Calculated properties

crystal, symmetry, case, method, remark, result
monoclinic ZrTi₃Si₄, Pm, -1% uniaxial strain along [010], PBE, -, N(E) within ~0.2 eV of E_F 0.317 states/eV per atom; E(ε) − E(0) 1.153 meV per atom; uniaxial stress σ (positive in tension) -2.002 GPa
trigonal InGa₂N₂As, P3m1, -1% biaxial strain in the (11-20) plane, PBE+SOC, -, N(E) within ~0.2 eV of E_F 0.105 states/eV per atom
Cr4GaAlC2, P-6m2, +0.5% biaxial strain in the (0001) plane, PBEsol, -, N(E) within ~0.2 eV of E_F 0.844 states/eV per atom
hexagonal zirconium carbide, P6₃mc, -, PBEsol, doubtful, N(E) within ~0.2 eV of E_F 0.058 states/eV per atom
tetragonal SrCaPb₂S₆, I4̄2m, -, PBE+D3(BJ), doubtful, N(E) within ~0.2 eV of E_F 0.071 states/eV per atom
hexagonal BeAl, P6̄m2, at 8 GPa, rev-vdW-DF2, -, N(E) within ~0.2 eV of E_F 0.386 states/eV per atom; average Fermi velocity 11.38 10⁵ m/s
orthorhombic VNbO₄, Cmmm, -, AM05, -, N(E) within ~0.2 eV of E_F 0.577 states/eV per atom; spin polarisation near the Fermi level 83.48 %; largest atomic spin magnetic moment 1.523 μB
hexagonal ScAuGa, P6₃mc, -1.6% biaxial strain in the (0001) plane, LAK, -, N(E) within ~0.2 eV of E_F 0.605 states/eV per atom
Mg4InSb, R-3m, -, PBE+D3(BJ), doubtful, N(E) within ~0.2 eV of E_F 0.229 states/eV per atom
cubic Cu₃In, Pm3̄m, on the lattice of Ag3In, PBE+SOC, -, N(E) within ~0.2 eV of E_F 0.363 states/eV per atom; average Fermi velocity 10.48 10⁵ m/s
hexagonal ScNbN₂Br₂, P6̄m2, on the lattice of ScNbN2I2, PBEsol, -, N(E) within ~0.2 eV of E_F 0.781 states/eV per atom
MoSnS₄, -, atomically thin sheet, PBE, -, N(E) within ~0.2 eV of E_F 0.376 states/eV per atom
Ni6SiS2, I4mm, -, PBEsol, -, N(E) within ~0.2 eV of E_F 0.565 states/eV per atom
tetragonal PbCaVO₄, I4mm, -, PBE+U, -, N(E) within ~0.2 eV of E_F 0.173 states/eV per atom; spin polarisation near the Fermi level 92.66 %; largest atomic spin magnetic moment 1.152 μB
MnP-type vanadium arsenide, Pnma, -, LDA, -, N(E) within ~0.2 eV of E_F 0.572 states/eV per atom
orthorhombic InCuO, Cmme, at 5 GPa, PBEsol, -, N(E) within ~0.2 eV of E_F 0.133 states/eV per atom
trigonal Ge₄Si₃C, P3m1, -, PBEsol, -, N(E) within ~0.2 eV of E_F 0.074 states/eV per atom
rhombohedral Mg₅In, R32, -, LDA, -, N(E) within ~0.2 eV of E_F 0.421 states/eV per atom
CoCuAl2, R3m, -, WC, -, N(E) within ~0.2 eV of E_F 0.774 states/eV per atom; average Fermi velocity 3.085 10⁵ m/s; spin polarisation near the Fermi level -49.21 %; largest atomic spin magnetic moment 1.054 μB
rutile-type iridium oxide, -, at 4 GPa, vdW-DF2, -, N(E) within ~0.2 eV of E_F 0.557 states/eV per atom
rhombohedral ZrWN₂, R3̄m, on the lattice of ZrTiN2, PBE, -, N(E) within ~0.2 eV of E_F 0.446 states/eV per atom; average Fermi velocity 6.441 10⁵ m/s
ZrSnTe₄, -, "atomically thin sheet, +0.8% biaxial strain in its plane", r2SCAN+D3(BJ), -, N(E) within ~0.2 eV of E_F 0.253 states/eV per atom; E(ε) − E(0) 1.296 meV per atom; mean in-plane stress (σ_xx + σ_yy)/2 (negative in compression) 0.475 N/m
tetragonal CrFeHgZn, P4mm, at 8 GPa, PBEsol, not the ground state, N(E) within ~0.2 eV of E_F 0.825 states/eV per atom; average Fermi velocity 2.044 10⁵ m/s; spin polarisation near the Fermi level -44.78 %; largest atomic spin magnetic moment 2.692 μB
TiWN2, P4/mmm, -, optB86b-vdW, -, N(E) within ~0.2 eV of E_F 0.529 states/eV per atom; average Fermi velocity 6.158 10⁵ m/s